DFT results

* InSiS3 (P-31m), neutral In vacancy, In-rich: r2SCAN+rVV10 (remark: ends as another defect, in which one Si atom has moved into the empty site) formation energy 3.75 eV
* ScLaSi (I4/mmm), neutral La vacancy defect (VLa), La-rich: DFT-r2SCAN (remark: ends as Sc on La's site beside a vacancy of Sc) formation energy 2.32 eV
* HgAg2SiSe4 (I-42m), neutral Hg vacancy defect (VHg), Hg-rich: r2SCAN+rVV10 (remark: ends as Ag on Hg's site beside a vacancy of Ag) formation energy 0.76 eV
* Ru7Sc4Ge6 (Im-3m), neutral Sc vacancy defect (VSc), Sc-rich: DFT-r2SCAN (remark: ends as Ru on Sc's site, 5.0 Å from a vacancy of Ru) formation energy 4.23 eV
* TiSn3O8 (Immm), neutral Ti vacancy, Ti-rich: DFT-r2SCAN formation energy 16.25 eV
* Zr2AlC MAX phase (P63/mmc), neutral Zr vacancy, Zr-rich: DFT-r2SCAN (remark: ends as Al on Zr's site beside a vacancy of Al) formation energy 4.24 eV
* Ru2Si (Pnma), neutral Si vacancy defect (VSi), Si-rich: DFT-r2SCAN (remark: ends as Ru on Si's site beside a vacancy of Ru) formation energy 3.17 eV
* P2Se2O9 (Cc), neutral Se vacancy defect (VSe), site 4a at 0.03 0.46 0.04, Se-rich: DFT-r2SCAN formation energy 4.60 eV
* V4Cu3S8 (Cm), neutral vanadium vacancy defect (Va_V), site 4b at 0.11 0.28 0.56, V-rich: DFT-r2SCAN (remark: ends as Cu on V's site, 4.0 Å from a vacancy of Cu) formation energy 3.09 eV
* cubic perovskite barium stannate, neutral Sn vacancy defect (VSn), Sn-rich: DFT-r2SCAN formation energy 10.37 eV
* DyCuSn (P63mc), neutral Sn vacancy, Sn-rich: DFT-r2SCAN (remark: ends as Cu on Sn's site beside a vacancy of Cu) formation energy 2.78 eV
* Al2GaCo5B2 (P4/mbm), neutral Al vacancy defect (VAl), Al-rich: DFT-r2SCAN (remark: ends as Ga on Al's site beside a vacancy of Ga) formation energy 3.03 eV